DFT results

- orthorhombic YScN₂ [Pmmn], neutral interstitial oxygen atom (Oᵢ), supercell size: 32 atoms, reference: pure elements: r²SCAN formation enthalpy 0.1 eV
- cubic AgAl₅S₈ [F4̄3m], neutral missing sulfur atom (v_S) (next to 4 Al), supercell size: 28 atoms, reference: pure elements: GGA-PBE formation enthalpy 3.4 eV